Computed values

Compound & Case & Functional & Smallest-magnitude principal value of the ¹³C hyperfine tensor [MHz] & Middle principal component of the carbon-13 HFC tensor (ordered by magnitude) [MHz] & Largest-magnitude principal component of the carbon-13 HFC tensor [MHz] & Core-polarization contribution to the ¹³C isotropic hyperfine coupling constant [MHz] \\
\hline
4H-CSi & Cu_Si, 4H polytype, charge 0, spin 3/2, on the hexagonal site of Si, about C3v symmetry, nucleus: C with 3 Si at 1.86 to 1.87 Å and 1 Cu at 2.01 Å, 2.01 Å from the atom with the most spin, mean of 3 alike & DFT-HSE06 & 8.27 & 8.57 & 44.1 & -15.5 \\